intermetallic Ta4Pd3Au in #6, +1% biaxial strain parallel to (100) by BEEF-vdW -> density of states within about 0.2 eV of the Fermi level 0.678 states/eV per atom
intermetallic Pt10CdIn in #65, -0.8% biaxial strain parallel to (001) by r2SCAN -> density of states within about 0.4 eV of the Fermi level 0.811 states/eV per atom, energy relative to the unstrained cell 1.375 meV/atom, mean in-plane stress, positive in tension -1.700 GPa